Computed values

| formula | space group | theory | calculated largest E_g near the Fermi energy [eV] | calculated energy of the lowest unoccupied state relative to the highest occupied state [eV] |
|---|---|---|---|---|
| WMoSeTe3 | P3m1 | rVV10 | 0.364 | 0.364 |
| Ga3AlP3As | Pmm2 | r²SCAN+D3(BJ)-ATM | 1.737 | 1.737 |